crystal & space group & system & method & remark & result \\
\hline
TaCuAl2 & #123 & - & r2SCAN meta-GGA & - & formation energy -0.29 eV/atom \\
Sr5Se4Te & #71 & with the lattice vectors of Ba5Se4Te & r2SCAN meta-GGA & - & static dielectric constant 19.3 \\
CsNaZnO2 & #15 & - & SevenNet-0 (machine-learned potential) & - & formation energy -1.35 eV/atom \\
Ba2InAuAs2 & P-6m2 & - & DFT (PBEsol) & - & bulk modulus 46 GPa \\
Ca4PbTe5 & #139 & at p = 2 GPa & DFT (PBEsol) & - & lowest optical phonon at the zone centre (negative if imaginary) 26.06 cm⁻¹ \\
ZrTiBr8 & #3 & - & HSE06+BSE & - & binding energy of the lowest direct exciton 1.704 eV; energy of the lowest bright exciton 2.158 eV \\
La4Zr & R-3m & at 2 GPa & r2SCAN meta-GGA & without LO-TO splitting & highest zone-center phonon frequency 124 cm-1 \\
In2Sb2S3Se3 & R3m & +2% biaxial strain in the (0001) plane & r²SCAN+D3(BJ) & - & strain normal to the (0001) plane -2.068 % \\